First-principles data

Q: What does PBE0-D3(BJ) give for gaseous In(triaz)3 (triaz: 1,3-diisopropyltriazenido)?
A: The dipole moment of the molecule, μ is 0.00 D, the HOMO level is -6.11 eV, the calculated H-L gap is 5.77 eV, the zero-point vibrational energy is 1611.1 kJ/mol, the standard absolute molar entropy, 298 K is 885 J/(mol K) and the harmonic wavenumber of the most intense infrared absorption is 3131 cm^-1.

Q: What does optB88-vdW//rev-vdW-DF2 give for the elementary step Ir(C2H4)* → Ir* + C2H4* over the (111) facet of iridium with iodine preadsorbed at 3.9 atoms nm⁻² (1.03 nm² cell) (remark: the same calculation in rev-vdW-DF2 missed its lab check on clean surfaces' barriers; DFT didn't follow the whole path)?
A: The reaction barrier measured from the adsorbed reactant is 1.25 eV and the reverse Ea relative to isolated adsorbed products is 0.77 eV.

Task: estimate the RPBE//rev-vdW-DF2 result for the reaction SiBr2Cl* → SiBr2* + Cl* on Si-terminated C49-TiSi2(021) (axes a < c < b) (remark: the saddle has no imaginary mode on a rigid slab; the barrier may be too low, as DFT didn't follow the whole path).
Answer: reaction barrier measured from the adsorbed reactant 0.61 eV

Task: estimate the B2GP-PLYP-D3(BJ)//ωB97X-D3(BJ) result for F⁻ formation from gaseous TaF2Cl3 by electron-induced ion-pair dissociation, leaving TaFCl3⁺ (remark: not checked against measurements).
Answer: thermochemical threshold at 0 K 9.40 eV

Q: What does PBEsol + Boltzmann transport with a constant mean free path give for delafossite palladium cobaltate (r2SCAN structure) (remark: the same calculation in r2SCAN missed its lab check; the mean Hall coefficient's sign depends on the scattering that is assumed; so anisotropic that a polycrystal's value can lie far from the mean; numerically unsure, as it hardly conducts in one direction)?
A: The weak-field ordinary Hall coefficient at 295 K with the magnetic field along the a axis is -3.59 ×10⁻¹⁰ m³/C, the low-field ordinary Hall coefficient RH at 295 K for B ∥ c is -2.25 ×10⁻¹⁰ m³/C and the directionally averaged low-field Hall coefficient R0 at T = 295 K is -3.15 ×10⁻¹⁰ m³/C.

Task: estimate the one-shot HSE06 on r²SCAN+rVV10 orbitals and geometries result for a wurtzite AlN (0001) slab model (space group P63mc, 6 cation layers, no substrate) (2×2 cell, with 2 × (Cl⁻ added on the positive face and H⁺ added on the negative face) per 33 Å² cell) (remark: not checked against measurements; sensitive to the arrangement of H; the k-mesh can miss a band edge).
Answer: electron affinity (EA) based on the bulk conduction band edge, on the face with positive polarisation charge 1.23 eV and electron affinity from the bulk CBM at the negative polar surface 2.32 eV

Task: estimate the RPBE//rev-vdW-DF2 result for the reaction Ru(cyclo[C(CHCH3)CHCHCHCH])* → Ru* + cyclo[C(CHCH3)CHCHCHCH]* on Al-terminated RuAl(100) precovered with 7.4 Al per nm² (1.07 nm² cell) (remark: this method puts whole depositions too far uphill; an adsorbed state may be short-lived).
Answer: ΔrE for separately adsorbed species 1.31 eV

Q: What does RPBE//rev-vdW-DF2 give for the decomposition of SiH2F2* into SiHF2* and H* over Ni/Si-terminated NiSi(010) (lattice constants ordered b < a < c) (remark: not checked against measurements)?
A: The ΔrE for separately adsorbed species is -0.46 eV.

Task: estimate the B2GP-PLYP-D3(BJ)//ωB97X-D3(BJ) result for the gas-phase dissociative electron attachment e⁻ + SiH(OMe)2 → SiH(OMe)⁻ + OCH3 (remark: not checked against measurements).
Answer: thermochemical threshold at 0 K 3.08 eV

Q: What does hybrid DFT (HSE06) give for the O–O complex (O_{i}–O_{i}) in monoclinic zirconium oxide (P2_1/c, no. 14) (in its lowest form at each charge) (remark: not checked against measurements)?
A: The transition level ε(+/2+) measured from the VBM is 1.24 eV, the pressure coefficient of the (+2/+1) transition level relative to the valence band maximum is 0 meV/GPa and the shift per unit pressure of the (+2/+1) trap depth measured from the conduction band edge, EC − ET is -4 meV/GPa.

Task: estimate the HSE06 + transition-state theory with a kT/h prefactor result for a Si dangling bond (backed by two Si and one Ge, a centre of the Pb family) near the interface of SiO2 on Si0.75Ge0.25(001) strained to Si (0.9 Å into the Si0.75Ge0.25 from interface 1, total charge 0, reaction: Si-H → bare Si + H in a nearby bond) (remark: one path at one site in one model; more than one step, with one saddle converged; this method missed its lab check).
Answer: common logarithm of the forward rate coefficient in s⁻¹, with zero-point correction, at 125 °C -18.8 and common logarithm of the forward rate coefficient in s⁻¹, with zero-point correction, at 400 °C -5.6

Q: What does rev-vdW-DF2 give for the Ti(C5H5)2Cl2 crystal (molecular crystal, space group P-1, 4 formula units per primitive cell, hypothetical packing copied from the Zr analogue) (remark: this method missed its lab check on differences between like compounds; melting and decomposition are ignored; this method overstates metal-organics' vapor pressures, on average over tenfold; this functional's sublimation energies depend on the pseudopotentials)?
A: The common logarithm of the equilibrium vapor pressure in Pa at 25 °C is -4.3, the common logarithm of the equilibrium vapor pressure in Pa at 125 °C is 0.6, the common logarithm of the equilibrium vapor pressure in Pa at 175 °C is 2.3, the common logarithm of the equilibrium vapor pressure in Pa at 225 °C is 3.6 and the sublimation point at 1 Torr is 443 K.